Relaxed structures from a DFT study of interstitial Zn at the As core of the 90° Shockley partial in AlAs (F-43m)

They can include metastable forms and reference structures, such as a clean host or a free molecule. Learned potentials proposed many of the starting structures, and made any amorphous part.

The defect in the dipole's cell (Al288As288Zn, charge -1, net moment 1 μB), relaxed in r2SCAN:
577
Lattice="19.6482 -19.728 0.0167 22.0094 19.728 -0.0284 0 0 16.0645" pbc="T T T"
As 20.431 -16.862 0.022
Al 22.726 -16.019 0.023
As 15.668 -13.567 0.011
As 22.622 -13.558 0.012
Al 17.994 -12.747 0.01
As 10.974 -10.289 0.011
As 17.975 -10.284 0.007
Al 20.3 -9.459 0.004
As 20.35 -6.998 0.004
Al 29.545 -6.189 0
Al 8.629 -6.124 0.012
As 8.558 -3.657 0.018
As 22.806 -3.702 0
As 29.596 -3.747 -0.005
Al 31.912 -3.043 0.047
Al 3.867 -2.867 0.012
Al 18.214 -2.896 0
As 18.542 -0.447 -0.006
As 38.342 -0.44 0.027
Al 1.222 0.42 0.021
As 21.15 2.862 -0.01
As 35.464 2.851 0.01
Al 37.789 3.701 -0.013
As 23.606 6.165 -0.012
Al 19.028 6.984 -0.012
Al 25.933 6.996 -0.016
As 19.065 9.432 -0.013
As 25.992 9.459 -0.014
Al 21.369 10.263 -0.015
Al 28.317 10.289 -0.018
As 21.357 12.717 -0.02
As 28.317 12.756 -0.017
Al 23.66 13.555 -0.017
As 23.577 16.011 -0.023
Al 18.945 16.82 -0.009
As 3.545 -0.416 0.079
Al 8.02 0.441 0.053
Al 14.05 0.629 0.165
As 32.426 -0.635 0.309
Al 11.52 0.65 1.541
As 34.618 -0.626 1.646
As 12.261 -3.614 1.873
As 10.94 2.987 1.937
As 16.955 -16.883 2.023
Al 19.271 -16.034 2.033
As 19.151 -13.579 2.023
As 26.051 -13.507 1.995
Al 14.435 -12.808 2.014
Al 21.464 -12.744 2.021
As 14.461 -10.319 2.017
As 21.445 -10.286 2.014
As 28.329 -10.246 1.994
Al 16.798 -9.487 2.019
Al 30.642 -9.477 2.002
Al 9.813 -9.419 2.018
Al 23.754 -9.438 2.012
As 16.856 -7.011 2.022
As 23.801 -6.984 2.009
As 30.642 -7.046 2.009
As 9.842 -6.923 2.018
Al 32.962 -6.335 2.027
Al 19.196 -6.186 2.014
Al 12.194 -6.106 1.957
Al 26.114 -6.15 2.002
As 5.075 -3.669 2.029
As 19.331 -3.721 2.019
As 26.225 -3.696 2.001
Al 35.174 -3.031 1.951
Al 14.686 -2.866 1.984
Al 21.675 -2.876 2.005
Al 28.543 -2.876 2.004
As 21.962 -0.422 2.007
As 28.753 -0.417 1.961
Al 17.484 0.405 2.009
Al 24.309 0.425 1.974
Al 31.051 0.412 2.027
Al 39.494 0.417 1.983
As 31.668 2.82 2.004
As 4.22 2.87 2.013
As 17.724 2.858 1.996
As 24.627 2.877 1.985
Al 34.1 3.569 1.958
Al 20.037 3.694 2.001
Al 26.987 3.693 1.959
Al 6.474 3.776 1.976
Al 13.218 3.826 1.999
As 34.103 6.066 1.992
As 20.154 6.152 1.998
As 27.096 6.163 1.982
As 13.275 6.254 1.995
Al 8.695 7.045 1.96
Al 15.593 6.996 1.997
Al 22.467 6.988 1.997
Al 29.439 6.971 1.965
As 15.61 9.435 1.991
As 22.521 9.448 1.995
As 29.495 9.455 1.981
Al 17.915 10.242 1.992
Al 24.836 10.285 1.994
As 17.902 12.687 1.983
As 24.833 12.747 1.994
Al 20.196 13.52 1.986
Al 27.15 13.593 1.996
As 20.119 15.97 1.976
Al 22.394 16.825 1.981
As 22.139 19.283 1.969
As 32.945 -3.926 2.051
Al 7.393 -2.789 2.06
As 15.166 -0.434 2.054
Al 4.708 0.432 2.067
As 7.1 -0.332 2.177
As 11.807 -0.419 3.746
Al 11.194 -2.808 3.939
As 20.419 -16.889 4.037
Al 22.721 -16.031 4.043
As 15.584 -13.683 4.031
As 22.611 -13.573 4.029
Al 17.935 -12.825 4.028
Al 24.91 -12.721 4.021
As 10.968 -10.29 4.024
As 17.945 -10.348 4.023
As 24.891 -10.266 4.017
Al 20.272 -9.495 4.021
Al 13.3 -9.449 4.018
Al 27.197 -9.433 4.007
As 13.338 -6.951 3.998
As 20.337 -7.028 4.018
As 27.226 -6.985 4.012
Al 15.695 -6.158 4.026
Al 22.657 -6.172 4.014
Al 29.538 -6.191 4.016
Al 8.689 -6.028 4.031
As 36.361 -3.774 3.967
As 15.796 -3.681 4.034
As 22.792 -3.713 4.013
As 29.595 -3.741 4.023
As 8.726 -3.508 4.043
Al 31.899 -2.97 4.033
Al 3.837 -2.88 4.029
Al 18.181 -2.883 4.021
Al 25.116 -2.864 4.007
As 38.565 -0.521 3.976
As 3.515 -0.425 4.024
As 25.376 -0.41 3.999
Al 34.222 0.263 3.957
Al 1.185 0.392 4.019
Al 20.85 0.408 4.026
Al 27.695 0.438 3.987
As 35.187 2.679 4.032
As 14.305 2.878 3.977
As 21.161 2.86 4.006
As 28.097 2.882 3.996
As 7.546 3.025 4.009
Al 37.696 3.567 3.979
Al 16.61 3.689 4.006
Al 23.493 3.704 3.998
Al 30.465 3.696 3.992
Al 9.834 3.82 3.99
As 16.71 6.141 3.999
As 23.62 6.167 4.001
As 30.574 6.161 3.995
As 9.843 6.259 3.961
Al 32.927 6.946 3.995
Al 12.142 7.047 4.005
Al 19.016 6.969 4.007
Al 25.949 7.001 3.994
As 19.055 9.424 4.002
As 12.149 9.479 3.999
As 26.012 9.472 3.998
Al 14.472 10.223 4.009
Al 21.362 10.255 4.003
Al 28.341 10.316 3.991
As 14.475 12.653 4.015
As 21.343 12.709 4.002
As 28.368 12.802 3.996
Al 16.756 13.503 3.985
Al 23.646 13.542 4
As 23.554 15.997 3.996
Al 18.991 16.772 3.998
As 31.946 -0.506 4.051
As 18.499 -0.43 4.063
Al 14.082 0.415 4.075
Al 8.062 0.634 4.284
Zn 36.913 0.858 4.968
Al 10.363 0.631 5.414
Al 19.201 -16.125 6.032
As 19.099 -13.653 6.039
As 26.051 -13.507 6.039
Al 14.412 -12.84 6.048
Al 21.425 -12.786 6.035
As 14.454 -10.345 6.02
As 21.421 -10.318 6.029
As 28.343 -10.237 6.01
Al 16.788 -9.506 6.028
Al 23.733 -9.454 6.02
Al 9.812 -9.418 6.032
Al 30.654 -9.444 6.021
As 16.856 -7.031 6.019
As 23.786 -6.996 6.022
As 30.673 -7.003 6.02
As 9.842 -6.924 6.035
Al 19.193 -6.197 6.023
Al 26.099 -6.156 6.019
Al 32.986 -6.233 6.023
Al 12.191 -6.092 6.022
As 33.032 -3.789 6.02
As 5.042 -3.711 6.028
As 19.331 -3.734 6.018
As 26.205 -3.7 6.023
As 12.256 -3.598 6.027
Al 35.325 -2.973 6.021
Al 21.673 -2.885 6.021
Al 28.515 -2.869 6.025
Al 7.344 -2.816 6.037
As 35.306 -0.538 6.011
As 21.976 -0.432 6.02
As 28.705 -0.41 6.032
Al 24.298 0.43 6.019
Al 31.003 0.428 6.044
As 38.827 2.688 6.025
As 31.577 2.847 6.019
As 4.205 2.872 6.037
As 17.72 2.853 6.016
As 24.616 2.881 6.017
As 10.971 2.961 5.952
Al 20.037 3.684 6.015
Al 26.961 3.714 6.016
Al 6.469 3.773 6.042
Al 13.253 3.758 5.994
As 20.156 6.144 6.012
As 34.069 6.076 6.012
As 13.277 6.204 5.996
As 27.087 6.178 6.013
Al 8.701 7.046 5.98
Al 15.59 6.973 6.009
Al 22.471 6.978 6.012
Al 29.423 7.003 6.012
As 15.619 9.41 6.005
As 22.519 9.437 6.01
As 29.488 9.477 6.009
Al 17.913 10.251 6.007
Al 24.835 10.267 6.009
As 17.895 12.702 6.006
As 24.82 12.726 6.007
Al 20.195 13.524 6.017
Al 27.134 13.561 6.003
As 20.11 15.967 6.031
Al 22.396 16.808 6.019
Al 14.664 -2.817 6.064
As 6.785 -0.414 6.106
Al 4.515 0.413 6.077
Al 17.358 0.406 6.081
Al 33.988 3.587 6.052
As 22.198 19.269 6.053
As 14.976 -0.365 6.199
Al 39.479 0.184 6.16
As 10.234 -0.413 7.684
Al 10.849 -2.798 7.938
As 20.401 -16.894 8.048
Al 22.698 -16.032 8.047
As 15.58 -13.718 8.046
As 22.608 -13.572 8.04
Al 17.916 -12.834 8.047
Al 24.897 -12.691 8.03
As 17.94 -10.35 8.036
As 10.966 -10.283 8.045
As 24.888 -10.243 8.027
Al 13.306 -9.471 8.027
Al 20.268 -9.495 8.036
Al 27.198 -9.423 8.015
As 13.367 -6.989 8.005
As 20.33 -7.026 8.035
As 27.235 -6.974 8.021
Al 15.716 -6.182 8.028
Al 22.654 -6.174 8.033
Al 29.547 -6.174 8.023
Al 8.617 -6.136 8.047
As 15.853 -3.719 8.024
As 22.784 -3.712 8.036
As 29.622 -3.722 8.017
Al 18.214 -2.893 8.033
Al 25.109 -2.863 8.037
Al 31.929 -2.934 8.01
As 32.106 -0.472 7.97
As 18.568 -0.448 8.025
As 25.364 -0.407 8.049
Al 20.888 0.407 8.032
As 7.615 2.885 8.015
As 21.163 2.861 8.028
As 28.091 2.885 8.04
As 14.389 3.02 8.015
Al 37.619 3.495 8.048
Al 23.492 3.701 8.036
Al 30.459 3.699 8.047
Al 9.861 3.794 7.96
Al 16.674 3.759 8.025
As 9.838 6.236 7.98
As 16.742 6.197 8.022
As 23.613 6.162 8.027
As 30.571 6.165 8.031
Al 12.143 7.02 8.002
Al 19.041 7 8.019
Al 25.94 6.987 8.034
Al 32.925 6.952 8.033
As 19.069 9.447 8.016
As 12.147 9.458 8.004
As 25.991 9.45 8.025
Al 14.467 10.212 8.004
Al 21.375 10.265 8.021
Al 28.316 10.278 8.029
As 14.472 12.642 7.994
As 21.355 12.715 8.025
As 28.308 12.742 8.021
Al 16.751 13.498 8.026
Al 23.659 13.545 8.023
As 23.572 15.996 8.029
As 36.382 -3.789 8.063
As 8.538 -3.677 8.053
Al 3.86 -2.878 8.054
As 38.158 -0.492 8.079
As 3.54 -0.426 8.138
Al 1.216 0.39 8.116
Al 7.948 0.41 8.076
Al 27.684 0.44 8.066
Al 34.424 0.352 8.105
As 35.174 2.735 8.051
Al 18.994 16.866 8.05
Al 13.962 0.623 8.287
Al 11.643 0.621 9.393
As 12.268 -3.596 9.889
As 16.935 -16.927 10.046
Al 19.236 -16.053 10.049
As 19.142 -13.592 10.047
As 26.05 -13.511 10.02
Al 21.455 -12.751 10.045
As 14.462 -10.32 10.039
As 21.443 -10.29 10.041
As 28.329 -10.244 10.019
Al 16.798 -9.486 10.044
Al 30.641 -9.474 10.026
Al 23.752 -9.438 10.04
As 16.856 -7.011 10.047
As 23.802 -6.983 10.038
As 30.645 -7.042 10.027
As 9.847 -6.92 10.049
Al 32.964 -6.33 10.012
Al 19.195 -6.185 10.045
Al 12.196 -6.087 9.981
Al 26.117 -6.146 10.033
As 32.96 -3.922 9.986
As 26.232 -3.691 10.036
Al 28.553 -2.869 10.032
Al 14.704 -2.839 10.012
Al 39.398 0.334 9.96
Al 31.101 0.407 9.969
As 31.654 2.828 10.036
As 4.211 2.867 10.035
As 10.948 2.943 9.955
As 17.744 2.857 10.03
Al 20.046 3.697 10.038
Al 6.468 3.769 9.994
Al 13.211 3.813 9.993
As 34.095 6.095 10.046
As 13.279 6.247 10.023
As 20.16 6.155 10.028
As 27.096 6.165 10.048
Al 8.694 7.046 9.983
Al 15.592 6.996 10.025
Al 22.472 6.99 10.035
As 15.611 9.435 10.024
As 22.522 9.448 10.032
As 29.497 9.457 10.04
Al 17.915 10.243 10.026
Al 24.837 10.283 10.034
As 17.901 12.685 10.03
As 24.832 12.743 10.035
Al 20.192 13.525 10.034
Al 27.148 13.588 10.034
As 20.116 15.967 10.044
Al 22.386 16.827 10.035
Al 14.437 -12.811 10.051
Al 9.815 -9.414 10.06
As 5.07 -3.677 10.068
As 19.331 -3.72 10.052
Al 35.198 -3.043 10.074
Al 21.675 -2.873 10.05
Al 7.386 -2.797 10.095
As 15.261 -0.439 10.079
As 21.967 -0.42 10.066
As 28.791 -0.413 10.067
Al 4.702 0.429 10.118
Al 17.53 0.397 10.055
Al 24.31 0.427 10.082
As 24.627 2.879 10.052
Al 34.072 3.605 10.063
Al 26.986 3.696 10.078
Al 29.44 6.973 10.066
As 22.092 19.278 10.058
As 7.077 -0.343 10.226
As 34.678 -0.636 10.396
As 32.461 -0.63 11.707
As 11.794 -0.401 11.695
Al 24.918 -12.715 12.044
As 24.898 -10.26 12.044
Al 13.307 -9.434 12.04
Al 27.203 -9.43 12.033
As 20.355 -7.001 12.048
As 27.236 -6.983 12.038
As 13.341 -6.939 12.02
Al 22.675 -6.155 12.047
Al 29.547 -6.187 12.037
As 22.814 -3.699 12.048
As 29.606 -3.742 12.042
Al 31.925 -3.033 11.985
Al 11.209 -2.779 11.954
As 38.358 -0.442 12.026
Al 14.078 0.395 12.033
As 14.3 2.867 11.985
As 35.449 2.851 12.016
As 7.546 3.021 12.03
Al 16.6 3.686 12.021
Al 37.781 3.682 12.015
Al 9.836 3.818 11.969
As 16.706 6.141 12.029
As 23.617 6.173 12.043
As 9.841 6.259 11.984
Al 12.14 7.048 12.021
Al 19.013 6.965 12.033
Al 25.945 7.01 12.046
As 19.056 9.417 12.032
As 12.145 9.481 12.026
As 26.013 9.479 12.039
Al 14.464 10.235 12.032
Al 21.36 10.256 12.039
Al 28.343 10.323 12.039
As 14.46 12.668 12.03
As 21.346 12.71 12.042
As 28.373 12.807 12.033
Al 16.755 13.483 12.04
Al 23.646 13.55 12.038
As 23.557 16.006 12.043
Al 18.951 16.823 12.03
As 20.43 -16.863 12.058
Al 22.729 -16.021 12.063
As 15.668 -13.582 12.053
As 22.622 -13.562 12.053
Al 17.989 -12.755 12.055
As 10.975 -10.28 12.065
As 17.977 -10.292 12.05
Al 20.299 -9.462 12.05
Al 15.7 -6.154 12.053
Al 8.695 -6.023 12.06
As 36.351 -3.805 12.075
As 15.803 -3.682 12.061
As 8.739 -3.506 12.068
Al 3.839 -2.872 12.066
Al 18.185 -2.879 12.055
Al 25.143 -2.85 12.057
As 3.518 -0.417 12.083
As 18.532 -0.431 12.112
As 25.465 -0.405 12.07
Al 1.184 0.414 12.068
Al 20.864 0.412 12.082
Al 36.06 0.435 12.077
As 28.162 2.844 12.077
As 21.16 2.866 12.05
Al 30.563 3.595 12.092
Al 23.49 3.711 12.055
As 30.614 6.096 12.069
Al 32.947 6.957 12.055
Al 27.85 0.372 12.178
Al 8.081 0.634 12.303
Al 10.403 0.647 13.385
As 14.482 -10.28 14.048
As 28.341 -10.24 14.041
Al 23.759 -9.432 14.05
Al 12.195 -6.096 14.049
Al 26.124 -6.145 14.049
As 12.257 -3.603 14.047
Al 35.213 -2.917 14.049
Al 28.56 -2.803 14.05
Al 32.69 0.341 14.041
As 31.916 2.74 14.049
As 17.699 2.855 14.044
As 10.957 2.978 13.96
Al 34.246 3.647 14.043
Al 20.021 3.687 14.048
Al 13.234 3.765 13.977
As 20.146 6.145 14.044
As 34.168 6.127 14.046
As 13.273 6.209 14.02
As 27.096 6.175 14.048
Al 8.704 7.045 14.004
Al 15.583 6.982 14.031
Al 22.46 6.983 14.045
Al 29.441 6.981 14.045
As 15.61 9.422 14.036
As 22.517 9.44 14.043
As 29.497 9.463 14.043
Al 17.916 10.23 14.04
Al 24.831 10.277 14.042
As 17.905 12.674 14.04
As 24.826 12.735 14.039
Al 20.189 13.539 14.044
Al 27.14 13.574 14.034
As 20.099 15.998 14.047
Al 22.382 16.845 14.046
As 16.955 -16.868 14.07
Al 19.272 -16.035 14.07
As 19.16 -13.572 14.067
As 26.055 -13.503 14.069
Al 14.486 -12.756 14.058
Al 21.472 -12.741 14.064
As 21.451 -10.28 14.06
Al 16.818 -9.464 14.057
Al 30.65 -9.45 14.05
Al 9.816 -9.414 14.068
As 16.87 -6.999 14.051
As 23.809 -6.978 14.053
As 30.661 -7.012 14.052
As 9.846 -6.92 14.067
Al 19.209 -6.179 14.055
Al 32.971 -6.25 14.052
As 32.966 -3.811 14.051
As 5.056 -3.699 14.058
As 19.343 -3.72 14.052
As 26.255 -3.697 14.052
Al 21.686 -2.876 14.054
Al 7.363 -2.818 14.059
Al 14.662 -2.843 14.09
As 29.171 -0.451 14.055
As 21.996 -0.426 14.064
As 35.055 -0.442 14.058
Al 4.564 0.427 14.113
Al 17.363 0.409 14.1
Al 24.324 0.424 14.052
Al 39.407 0.408 14.056
As 4.215 2.881 14.065
As 24.635 2.881 14.053
Al 26.992 3.708 14.051
Al 6.478 3.778 14.062
As 22.105 19.306 14.06
As 6.848 -0.407 14.16
As 14.97 -0.383 14.176
As 10.383 -0.384 15.72
Al 27.827 0.373 15.916
As 13.368 -6.985 16.041
As 36.344 -3.802 16.031
Al 25.136 -2.853 16.046
Al 10.884 -2.814 15.976
As 25.448 -0.407 16.039
Al 36.04 0.434 16.045
As 28.166 2.843 16.026
As 14.325 3.029 16.042
Al 30.57 3.594 16.006
Al 23.481 3.705 16.049
Al 9.861 3.809 15.972
As 30.614 6.094 16.025
As 9.84 6.246 16.014
As 16.72 6.185 16.049
Al 32.95 6.943 16.041
Al 12.145 7.024 16.03
As 12.146 9.463 16.038
Al 14.463 10.226 16.041
As 14.457 12.662 16.042
Al 16.751 13.481 16.037
Al 24.907 -12.684 16.065
As 24.893 -10.239 16.063
Al 13.313 -9.464 16.062
Al 27.202 -9.428 16.05
As 27.234 -6.983 16.058
Al 15.719 -6.181 16.065
Al 22.674 -6.159 16.063
As 15.85 -3.717 16.061
Al 20.869 0.409 16.055
As 7.621 2.899 16.051
Al 16.649 3.743 16.054
